Calculations on a parallel bilayer of BN midway between Ab Bc and Ab Ca stacking (anion sites in capitals, lowest plane first, at a biaxial strain of +2%) with rev-vdW-DF2 (remark: not checked against measurements; sensitive to the choice of valence shells) yield an energy relative to Ab Bc stacking of 4.56 meV per unit cell and a d_int (distance between the layers' facing atomic planes) of 3.327 Å.